B3LYP-D4/C-PCM with no outer waters gives the uncharged aqueous species [Cu(C$_{5}$HF$_{6}$O$_{2}$)(H$_{2}$O)$_{2}$] (distorted tetrahedral, singlet, ligand bound by 2 carbonyl O; ligand, in any protonation state: hexafluoroacetylacetonate) a shortest bond length from Cu to the ligand's carbonyl O of 2.065 Å, a longest bond length from Cu to the ligand's carbonyl O of 2.082 Å, a shortest bond length from Cu to water of 2.098 Å and a longest bond length from Cu to water of 2.214 Å.